Calculated properties

We ran r2SCAN on a neutral Si-site vacancy in orthorhombic SnGeSi₂O₈ (#65) (24-atom supercell, referenced to the pure elements) (remark: doubtful: it includes the strain energy of another functional's geometry) and found that its ΔEf is 13.94 eV.
When a neutral Cu vacancy in SrCu2Ge2 (I4/mmm) (25-atom cell, from the pure elements) is calculated with LDA (remark: doubtful: it includes the strain energy of another functional's geometry), the ΔEf is 0.94 eV.